| formula | case | theory | remark | dopant segregation energy referenced to the mid-film site, negative when segregation is favored [eV per Sc] |
|---|---|---|---|---|
| a free-standing (0001) film of 7 cation layers cut from wurtzite (P63mc) AlN | 2×2 cell, with 3 × (OH⁻ added on the positive face and H⁺ added on the negative face), doped with 1 Sc for Al per 33 Å² cell, dopants in the outermost cation layer at the polarization's negative face | one-shot HSE06 on r2SCAN+rVV10 orbitals and geometries | the same calculation in r2SCAN+rVV10 missed its lab check | 0.089 |